Computed values

We ran optB88-vdW on intermetallic ZnRh3 (I4/mmm, #139) and found that its formation energy per atom is -0.17 eV per atom.
We ran PET-OMat-S (machine-learned potential) on Pb4MgS3Se2 (I4mm, #107) and found that its formation energy per atom is -0.66 eV per atom.
When In6NP4As (R3) is calculated with HSE06, the formation energy per atom is -0.21 eV per atom.
When TiSn3C4 (P3m1) is calculated with rSCAN, the formation energy per atom is 0.47 eV per atom.